[r2SCAN] ordered Hf0.5Zr0.5O2 (Pc, monoclinic), F_O-Ta_Hf, polar orthorhombic polymorph, (001) planes occupied alternately by hafnium and zirconium, defect of net charge -2 at the oxygen position 2.13 to 2.25 Å from 2 Hf and 2.13 to 2.26 Å from 2 Zr: Bader charge of one Zr atom 3.0 Å from the defect center = 2.67 e, ⟨q_Bader⟩ over 2 O atoms at 3.2 Å from the defect centre = -1.33 e, Bader charge of one O atom 3.3 Å from the defect center = -1.31 e, Bader charge of one Zr atom 3.4 Å from the defect center = 2.43 e, Bader charge of one O atom 3.5 Å from the defect center = -1.34 e, Bader charge of one Hf atom 3.6 Å from the defect center = 2.37 e
[B3LYP-D4/C-PCM] second intermediate in the aqueous cleavage of the Si-O bond of Si(OH)F2-OH by H2PO4⁻, 3 further explicit waters, etchant at 1 mol/L, associative path; at this point: adduct: Si–O(leaving group) distance = 1.865 Å
[PBEsol] ruthenium monosilicide (Pm-3m, cubic), compression ∥ [111], all other σ_ij = 0: compressive load per unit instantaneous area at 0.8% axial shortening = 1.73 GPa, compressive load per unit instantaneous area at 2% axial shortening = 4.82 GPa, compressive load per unit instantaneous area at 4% axial shortening = 12.1 GPa, compressive load per unit instantaneous area at 6% axial shortening = 22.6 GPa, compressive load per unit instantaneous area at 8% axial shortening = 36.4 GPa, compressive load per unit instantaneous area at 10% axial shortening = 53.9 GPa
[RPBE] germanium (Fd-3m, cubic), ordered substitutional alloy with B occupying 1/16 of the Ge sites, charge-neutral Ge15B cell with F-43m symmetry, sheared on the (111) plane in the [11-2] direction, remaining stresses relaxed to zero (remark: not checked against measurements; earlier instabilities weren't tested): ideal shear strength τ_max (first peak of true stress vs. strain) = 5.42 GPa, critical engineering shear strain at the stress peak = 24.5 %, change in ideal shear strength relative to the pure host = 9.7 %
[HSE06] zinc-blende aluminium arsenide (F-43m, cubic), Si_Al-V_As, most favourable atomic arrangement for each defect charge (remark: not checked against measurements): P_min (q = 0), lowest principal value of the elastic dipole tensor P_ij (P > 0 for expansion) = -17.1 eV, P_2 (q = 0), elastic dipole tensor eigenvalue with P_1 ≤ P_2 ≤ P_3 (positive for expansion) = -17.1 eV, largest eigenvalue of the defect force-dipole tensor at charge 0 (positive when the defect expands the lattice) = 0.3 eV
[RPBE at r2SCAN's lattice] wurtzite gallium mononitride, Ca_Ga-Si_Ga, charge 0, C1 symmetry, local vibrational mode: the 2nd highest of 9, mainly a stretch of N-Si: wave number within the harmonic approximation = 785 cm-1
[PBEsol on HSE06 geometries] bixbyite In2O3 (Ia-3), Tc on In's site, charge +2, spin 1, on the In site with 6 O at a mean 2.19 Å, about C2 symmetry, nucleus: Tc with 6 O at 1.90 to 2.13 Å, part of the defect and with the most spin: net spin within the atom's Voronoi cell = 1.339 electrons
[RPBE ΔSCF on r2SCAN+rVV10 geometries] clean Mo(110) surface, surface Mo atom (bonded to 10 Mo, and to F and Ta of the adsorbate; level with the adsorbate-free surface's top heavy atom) beside intact adsorbed TaF5, areal coverage of 0.89 per square nanometer (remark: its lab check passed, but had no case like this; partly dissociated, with a bond stretched by over 18%): Mo 3d5/2 binding energy (referenced to the Fermi level, calibrated to one measured line) = 227.64 eV, Mo 3d5/2 core-level shift with respect to the substrate line = -0.26 eV